First-principles data

## BaInP (P3m1)
DFT (PBEsol) results
formation energy: -0.69 eV per atom

## Mo2CuAl (P4/mmm)
hybrid DFT (HSE06) results
calculated band gap: 0.00 eV

## Hf$_{2}$ZrS$_{3}$Te$_{3}$ (P3m1)
rVV10 results
lattice constant a: 3.822 Å
lattice constant c: 19.12 Å
density: 6.367 g/cm³
mean distance to the nearest neighbour: 2.730 Å

## C54 TiGe2 (Fddd), -0.5% uniaxial strain along [001]
PET-OMAD-S (machine-learned potential) results
lowest optical phonon at the zone centre (negative if imaginary): 105.0 cm⁻¹

## SrAg$_{2}$Se$_{2}$ (P$\bar{3}$m1)
DFT (r2SCAN) results
volume: 24.9 Å³ per atom

## CuGa$_{3}$As$_{2}$Te$_{2}$ (P$\bar{4}$m2), -0.5% (110) biaxial strain
DFT (LDA) results
volume: 24.0 Å³ per atom

## HfZr$_{2}$RuN$_{4}$ (I4/mmm)
hybrid DFT (HSE06) results
density of states within about 0.2 eV of the Fermi level: 0.383 states/eV per atom

## SrPdRuGe$_{2}$ (I$\bar{4}$m2)
hybrid DFT (HSE06) results
bulk modulus: 89 GPa

## AlNiP (P4/nmm)
SCAN results
volume: 13.0 Å³ per atom

## Pb$_{6}$CdS$_{7}$ (I4/mmm)
DFT (r2SCAN) results
hole mass (harmonic mean over directions): 0.249 m_e

## RuPt (P4/mmm), +1.8% shear strain between [100] and [001]
SCAN results
density of states within about 0.2 eV of the Fermi level: 1.200 states/eV per atom
mean Fermi velocity: 5.325 10⁵ m/s
energy relative to the unstrained cell: 3.202 meV/atom
shear stress: 4.178 GPa

## Pd8Te (I4/mmm), +2% uniaxial strain along [001]
DFT (PBEsol) results
remark: without LO-TO splitting
highest zone-center phonon frequency: 194 cm⁻¹

## K2NiF4-type Ca$_{2}$SiO$_{4}$
DFT (r2SCAN) results
lowest optical phonon at the zone centre (negative if imaginary): 205.8 cm⁻¹
mean lattice thermal conductivity at 300 K: 16.99 W/(m K)
lattice thermal conductivity across the c axis at 300 K: 18.62 W/(m K)
lattice thermal conductivity along the c axis at 300 K: 13.73 W/(m K)
mean lattice thermal conductivity at 300 K with a single isotope of each element: 17.23 W/(m K)

## BaRh$_{2}$O$_{6}$ (P$\bar{3}$1m), cell parameters taken from CaRh$_{2}$O$_{6}$
PBEsol+DMFT results
largest lasting moment of a d shell in the paramagnet: 0.124 μB
largest instantaneous moment of a d shell: 1.443 μB
mass enhancement of the quasiparticles: 1.110

## ZrSn$_{2}$O$_{6}$ (P$\bar{3}$1m)
PET-MAD-S 1.6 (machine-learned potential) results
volume: 12.2 Å³ per atom

## SnHgSeTe (P$\bar{6}$m2)
DFT (LDA) results
remark: doubtful: it includes the strain energy of another functional's geometry
formation energy: -0.07 eV per atom

## HfTi$_{5}$In$_{2}$ (Cmmm)
PET-OMAD-S (machine-learned potential) results
shear modulus (Hill average): 51.44 GPa
Young's modulus (Hill average): 132.9 GPa
highest zone-centre vibration of the computed cell: 240.4 cm⁻¹
energy of mixing from Ti3In and Hf3In in the I4/mmm structure: 25.84 meV/atom
Poisson's ratio (Hill average): 0.292
longitudinal speed of sound in a polycrystal: 4.856 km/s

## Li$_{2}$SiS$_{3}$ (Cmc2$_{1}$)
r2SCAN+D3(BJ) results
remark: without LO-TO splitting
highest zone-center phonon frequency: 600 cm⁻¹

## V$_{4}$C$_{2}$AsP$_{3}$ (Pm)
rVV10 results
remark: doubtful: the cell and its end members may not have kept one structure
energy of mixing from V2CAs2 and V2CP2 in the R-3m structure: 28.64 meV/atom

## WPt2 (Immm), -0.75% uniaxial strain along [100]
DFT (r2SCAN) results
lattice constant a: 2.750 Å
lattice constant b: 3.973 Å
lattice constant c: 8.300 Å
density: 21.02 g/cm³
mean distance to the nearest neighbour: 2.722 Å
shortest distance from W to its first shell of neighbours: 2.750 Å

## Na2SrPbCl6 (R3)
DFT (PBEsol) results
mean electron effective mass: 1.27 electron masses

## TiPd$_{6}$In (P4/mmm)
DFT (r2SCAN) results
density of states within about 0.2 eV of the Fermi level: 0.386 states/eV per atom

## CsKO$_{2}$Cl (Cm)
DFT (r2SCAN) results
remark: doubtful: the average over energy may be far from the value at the Fermi level itself, and can even change the other way
density of states within about 0.4 eV of the Fermi level: 1.051 states/eV per atom

## Ni$_{2}$AgGe (P4/mmm)
DFT (r2SCAN) results
density: 9.538 g/cm³
mean distance to the nearest neighbour: 2.576 Å
lattice constant a: 3.985 Å
lattice constant c: 3.266 Å
mean distance from the Ag site to its 12 nearest neighbours: 2.657 Å